First-principles data

- ferroelectric LN, Pt in an interstitial position (Pt_{i}), under the most favourable growth conditions for the dopant, Δμ_Pt = 0 eV relative to the elemental phase: r²SCAN with HSE06 band edges (remark: a lower state may be missing; an unsure finite-size correction; the guest may have taken a host atom's site; not checked against measurements) formation energy (charge +6, Fermi level at VBM) -10.21 eV, formation energy (charge +5, Fermi level at VBM) -9.58 eV, formation energy (charge +4, Fermi level at VBM) -8.58 eV, defect formation energy at mid-gap 1.48 eV
- zinc blende ZnS, Re-for-Zn substitution (Re_{Zn}), Δμ_Re = 0 eV, Δμ_Zn = 0 eV, relative to the elemental phases: r²SCAN with HSE06 band edges (remark: the defect may not keep this charge in a larger cell; not checked against measurements) formation energy (charge -2, Fermi level at VBM) 11.60 eV
- argutite (germanium oxide), As-for-O substitution (As_{O}), atoms exchanged with reservoirs of the pure elements: HSE06 (remark: not checked against measurements) formation energy (charge +3, Fermi level at VBM) 1.09 eV, formation energy (charge +1, Fermi level at VBM) 6.27 eV, formation energy (charge 0, Fermi level at VBM) 8.94 eV, formation energy (charge -1, Fermi level at VBM) 12.42 eV
- ordered In0.5Al0.5P in P-4m2, #115, H-for-P substitution (H_{P}), optimal growth conditions for doping, H at -0.71 eV and P at -0.76 eV on a chemical-potential scale where the pure elements are 0: r²SCAN with HSE06 band edges (remark: not checked against measurements) formation energy (charge +2, Fermi level at VBM) 1.46 eV, formation energy (charge +1, Fermi level at VBM) 2.29 eV, formation energy (charge 0, Fermi level at VBM) 2.93 eV, formation energy (charge -1, Fermi level at VBM) 4.62 eV, formation energy (charge -2, Fermi level at VBM) 6.66 eV, defect formation energy at mid-gap 2.93 eV
- ordered Mg0.25Zn0.75Se in P-43m, #215, C-for-Zn substitution (C_{Zn}), atomically ordered alloy, each species in equilibrium with its pure elemental phase: HSE06 (remark: not checked against measurements) formation energy (charge -3, Fermi level at VBM) 14.11 eV
- ordered Mg0.125Zn0.875Se in F-43m, #216, Ga-for-Mg substitution (Ga_{Mg}), ordered alloy, under the most favorable growth conditions for the defect, Δμ_Ga = 0 eV and Δμ_Mg = -1.56 eV relative to the elemental phases: r²SCAN with HSE06 band edges + a hydrogenic model with r²SCAN's band mass (remark: not checked against measurements) formation energy (charge 0, Fermi level at VBM) 1.04 eV
- ordered Ga0.75Al0.25P in P-43m, #215, Co in an interstitial position (Co_{i}), alloy with ordered site occupancies, growth conditions best suited to forming the defect, μ_Co − μ_Co(elemental) = -0.33 eV: r²SCAN with HSE06 band edges (remark: a lower state may be missing; the defect may not keep this charge in a larger cell; not checked against measurements) formation energy (charge -2, Fermi level at VBM) 7.28 eV
- silicon carbodiimide nitride (Si2CN4) in Aea2, #41, Pt-for-Si substitution (Pt_{Si}), Δμ_Pt = 0 eV, Δμ_Si = -2.98 eV, relative to the elemental phases: r²SCAN with HSE06 band edges (remark: the host itself is unstable; the chemical potentials are unsure; not checked against measurements) formation energy (charge +1, Fermi level at VBM) 4.01 eV, formation energy (charge 0, Fermi level at VBM) 4.95 eV, formation energy (charge -1, Fermi level at VBM) 7.27 eV, formation energy (charge -2, Fermi level at VBM) 10.83 eV, defect formation energy at mid-gap 4.38 eV